Computed values

silicon dioxide in P2₁2₁2₁, No. 19; r²SCAN; CBM effective mass: 0.54 m_0 [experiment: SiO2 (amorphous): electron mass 0.5 m_e (film, tunnelling effective mass, thermally grown thin oxide, Fowler-Nordheim tunnelling)]
CdCr2TiO6 in R3; WC (remark: doubtful); CBM effective mass: 2.12 m_0
Au1 Cs2 H5 in I4mm, No. 107, -1% (001) biaxial strain; HSE03; CBM effective mass: 0.75 m_0
B2 F2 O3 Sr1 in P31m, No. 157; SCAN+rVV10; CBM effective mass: 0.50 m_0
Mg2 O8 Si2 Sn1 in C2/m, No. 12, lattice parameters set to Mg₂SnGe₂O₈ values; mBJ; CBM effective mass: 0.48 m_0
As2 C2 F12 N2 Te4 in P2₁/c, No. 14; LDA; CBM effective mass: 2.32 m_0
Cs2ZrClBr5 in I4mm; r²SCAN (remark: doubtful); CBM effective mass: 1.75 m_0
C₁₈H₁₀Cl₂O₂S₂ in P1̄, No. 2, P = 0.5 GPa; rVV10 (remark: doubtful); CBM effective mass: 4.84 m_0
C14H12N2O4 in P-1, +0.8% biaxial strain in the (001) plane; r2SCAN+D3(BJ) (remark: doubtful: the cell may not be fully relaxed); CBM effective mass: 3.06 m_0
Na2ScCrO4 in P2/m; HSE12s; CBM effective mass: 0.91 m_0
Be2Mg5S4Se3 in R3m; MS1; CBM effective mass: 0.29 m_0
Br2 Cl2 Cs1 Lu1 in R3m, No. 160, P = 0.5 GPa; r2SCAN+rVV10 (remark: doubtful); CBM effective mass: 1.69 m_0
P1 Se1 Sn1 in Pnna, No. 52, -3% (001) biaxial strain; rev-vdW-DF2; CBM effective mass: 0.54 m_0
indium monosulfide in Pnnm, No. 58, uniaxial strain ε = +1.5% along [100]; TASK; CBM effective mass: 0.62 m_0 [experiment: unstrained InS (orthorhombic, Pnnm): electron mass 0.4 m_e]
MgZn6Se5Te2 in R3m; PBEsol (remark: doubtful: the gap is so narrow that the bands may be inverted); CBM effective mass: 0.08 m_0
Bi1 I1 Sr2 in R3̄m, No. 166; rev-vdW-DF2; CBM effective mass: 0.16 m_0